DFT results

When Ta₃CN₂(010) [Amm2] (film thickness 18.3 Å) is calculated with GGA-PBEsol, the E_surf is 3.5 J m-2.
We ran PET-OMat-S (machine-learned potential) on the (112̄0) facet of yttrium aluminum germanide YAl₂Ge₂ [P3̄m1] (film thickness 4.2 Å) and found that its E_surf is 0.8 J m-2.
When the (010) surface of Ga2Al3Sb5 [Cm] (8.8 Å film) is calculated with GGA-PBE, the E_surf is 0.5 J m-2.
When the (112̄0) facet of vanadium selenide VSe [P6₃/mmc] (film thickness 5.5 Å) is calculated with PET-OMat-S (machine-learned potential) (remark: not the ground state), the E_surf is 0.8 J m-2.